DFT results

Q: What does DFT-LDA give for Hf2W (space group Fmmm) (on the lattice of Nb2W)?
A: The density of states within about 0.2 eV of the Fermi level is 1.250 states/eV per atom and the mean Fermi velocity is 4.155 10⁵ m/s.